Calculated properties

Formula; Symmetry; Case; Functional; Work function [eV]
Fe₂CoNi(110) surface; Pmmm, #47; 4.0 Å thick film; GGA-PBEsol; 4.93
LiAlSi; P4/nmm; (001) surface, 6.6 Å film; RPBE+D3; 2.90